Computed values

With HSE06, we obtain for CoAgSn2 (P-3m1, #164) (remark: without LO-TO splitting) a highest phonon wavenumber at q = 0 (without LO–TO splitting) of 226 cm⁻¹.
Calculations on GeSiC (P3m1, #156) (external pressure of 9 GPa) with HSE12s yield a cell volume per atom of 13.0 Å³ per atom.
Calculations on Ti2ZnGe3 (Amm2, #38) with LDA (VWN) yield a D(E) averaged from about 0.2 eV below to about 0.2 eV above EF of 0.520 states/eV per atom.
Calculations on MgHgZnCdTe4 (Cm, #8) with GW (G0W0 from r2SCAN) yield a theoretical band gap Eg of 1.54 eV.
With PET-OMat-S (machine-learned potential), we obtain for WPtAg (P4/nmm) (-1.2% biaxial strain in the (001) plane) (remark: without LO-TO splitting) a highest phonon wavenumber at q = 0 (without LO–TO splitting) of 204 cm⁻¹.
Calculations on Fe2RuCo3Ga6 (C2/m, #12) with PBEsol+SOC yield a theoretical band gap Eg of 0.00 eV.
Calculations on SrAgAl6 (P4/mmm) with r2SCAN-L yield a D(E) averaged from about 0.2 eV below to about 0.2 eV above EF of 0.294 states/eV per atom.
Calculations on TaNbMn (Imma) with HISS (remark: doubtful: the cell isn't fully relaxed) yield a cell volume per atom of 17.2 Å³ per atom.